Within hybrid DFT (HSE06), Ba2 Cl6 Cu1 in P21/c is found to have a highest Cu on-site moment magnitude within atom-centered spheres of 0.67 μ_B.

Within hybrid DFT (HSE06), Sr4TiMo3O12 in P2/m is found to have a highest Mo on-site moment magnitude within atom-centered spheres of 0.97 μ_B.

Mg2RhIrO6 in R3 was studied in hybrid DFT (HSE06), where its highest Ir on-site moment magnitude within atom-centered spheres equals 0.86 μ_B, its highest O on-site moment magnitude within atom-centered spheres equals 0.13 μ_B and its highest Rh on-site moment magnitude within atom-centered spheres equals 0.11 μ_B.

Within hybrid DFT (HSE06), Ag1 C2 Li2 O6 in P-1 is found to have a highest Ag on-site moment magnitude within atom-centered spheres of 0.53 μ_B.